Calculated properties

amorphous indium zinc oxide with an atomic In:Zn ratio of 1:1, O atom (of those within 4 Å) whose 1s level changes most at interstitial H (charge -1) by r2SCAN ΔSCF (remark: not checked against measurements; a learned potential made the glass; without the cell's charged background, about 0.2 eV higher per unit of positive charge; some sites may ionize in a larger cell; some sites include a lasting rearrangement of the glass; most sites probably have a lower form) => average O 1s binding energy shift of 16 sites with respect to the O average in the defect-free film -0.40 eV, lowest O 1s core-level shift among 16 sites, relative to the mean O 1s binding energy of the defect-free film -1.09 eV, O 1s core-level shift (CLS) from the mean O 1s BE of the defect-free film, maximum across 16 sites 0.16 eV, chemical shift of the O 1s binding energy with respect to its average in the defect-free film, averaged over the 3 O atoms bound to 2 In and 1 Zn -0.38 eV, chemical shift of the O 1s binding energy with respect to its average in the defect-free film, averaged over the 4 O atoms bound to 2 In and 2 Zn -0.36 eV, chemical shift of the O 1s binding energy with respect to its average in the defect-free film, averaged over the 3 O atoms bound to 3 In and 1 Zn -0.51 eV
amorphous InGaZnO4 (cooled at 3 K/ps), Ga atom (neighbours O at 1.82, 1.86 and 1.86 Å; nearest metal Zn at 2.96 Å; 2.03 Å from the defect) with the most spin in its sphere at an O vacancy holding one H (charge 0; as H on metal; the missing O was bonded to 1 In, 1 Ga and 1 Zn; nearest metals Ga at 2.0 Å, In at 2.0 Å, Zn at 2.1 Å, Zn at 2.8 Å and Ga at 3.0 Å) by DFT (r2SCAN) (remark: not checked against measurements; a learned potential made the glass; it may ionize in a larger cell; this method's Ga and In couplings were 30 to 70% too small in two measured radicals; the isotropic part lacks core polarization; this form is never the stable one in HSE06) => Fermi contact term of the ⁶⁹Ga nucleus 1649 MHz, smallest-magnitude principal value of the ⁶⁹Ga hyperfine tensor 1594 MHz, ⁶⁹Ga hyperfine tensor eigenvalue of second-largest magnitude 1597 MHz, ⁶⁹Ga hyperfine principal value (largest in magnitude) 1757 MHz
amorphous Hf2Si2O5N2, reaction Hf-O + H2O → Hf-OH + H-O of one molecule with one Hf-O bond, at one 2.36 Å bond picked as typical, with the attacked Hf bonded to 6 O and 1 N, and the leaving O to 3 Hf at angles of 91° and 124° to the bond, with the molecule beside it, before it reacts by r2SCAN+rVV10 (remark: a learned potential made the glass) => partial charge of the attacked hafnium from Bader analysis 2.61 e, atoms-in-molecules (AIM) net charge of the leaving oxygen -1.29 e, AIM charge on the oxygen atom from the reactant molecule -1.29 e, net Bader charge on the transferring H 0.62 e
TiCl4/GaAs(100)-(2×2), As dimers with one H apiece, molecular adsorption, coverage 0.78 nm⁻² by RPBE-D3//r2SCAN+rVV10 (remark: not checked against measurements) => adsorption energy E_ads (negative = exothermic) -0.69 eV